First-principles data

Ca2MnO3 (space group Immm); PBEsol; formation energy -2.52 eV per atom